compound & symmetry & method & density of states within about 0.4 eV of the Fermi level [states/eV per atom] \\
\hline
Ba2CuH6 & Cmce, #64 & DFT (PBEsol) & 0.172 \\